Simulation summary

HISS predicts that the (110) surface of K2NiO2 (space group I4/mmm) (8.3 Å film) has an electron affinity χ of 0.9 eV.
HSE predicts that Hf substituting for Ti (12-fold site) in Ti6Ga2P (space group P-62m) (1 in 18) has an energy of substitution of 0.5 eV.
GGA-PBEsol gives the Au_Ag defect (7-fold site) in Ag8LaTe6 (space group No. 148) (substitution level 1/16) an energy of substitution of 0.1 eV.
LDA gives Co5Ir3Ti4 (space group No. 6) an electronic DOS in a window of about ±0.4 eV centered on the Fermi energy of 0.967 states/eV per atom.
PET-OMAD-S (machine-learned potential) predicts that Bi2PY3 (space group No. 164) has an elastic stiffness constant C44 of 55.95 GPa, a VRH Poisson's ratio of 0.268, a vL (polycrystal) of 4.012 km/s, a polycrystalline transverse sound velocity of 2.261 km/s and a Debye temperature (elastic) of 248.9 K.
rVV10 predicts that the Vac_Se^{×} defect in Mo3S7SeTa (space group No. 156) (48-atom cell, μi = μi(pure element)) has a formation energy of 2.5 eV.
LDA predicts that Nb3Si2 (space group No. 127) has an electronic DOS in a window of about ±0.4 eV centered on the Fermi energy of 0.592 states/eV per atom.
HSE06+D3(BJ) gives a 2D form of S8Sn2TiV (space group No. 10) (2-layer) (remark: doubtful) an electron affinity χ of 6.0 eV.
GGA-PBEsol gives Cd substituting for Lu in LuBi2O4I (space group P4/mmm) (1 in 4) (remark: doubtful) a M_tot per cell of 0.737 Bohr magnetons and a maximum spin magnetic moment on a single atom of 0.053 Bohr magnetons.
r²SCAN+D3(BJ)+SOC gives CuGaHf2 (space group No. 225) an E_form of -0.3 eV per atom.
DD-r²SCANH gives Se substituting for S (next to 3 Cu and 1 Si) in Cu2SiS3 (space group Cm) (1 in 18) a calculated largest gap near EF of 2.448 eV and a calculated energy separation between the highest filled and lowest empty states of 2.448 eV. Experimentally, undoped Cu2SiS3 (phase not stated) has a band gap of 2.56 eV.
WC gives AlInO8Os2 (space group No. 2) (remark: doubtful: it includes the strain energy of another functional's geometry) an E_form of -1.5 eV per atom.